Computed values

RaTl3 [P63/mmc]; DFT (r2SCAN); real part of the dielectric function at 633 nm: -5.2; Im(ε) at 633 nm: 20
HoAsSe [Pnma]; DFT (r2SCAN); real part of the dielectric function at 633 nm: 2.4; Im(ε) at 633 nm: 16
L12 Tl3La; DFT (r2SCAN); real part of the dielectric function at 633 nm: -20; Im(ε) at 633 nm: 16
GaPt2YSi [P4/nmm]; DFT (r2SCAN); real part of the dielectric function at 633 nm: -5.9; Im(ε) at 633 nm: 10